Calculations on the (110) surface of NiCuSe2S2 (P2/m) (5.8 Å film) with DFT (PBEsol) yield a work function of 5.08 eV.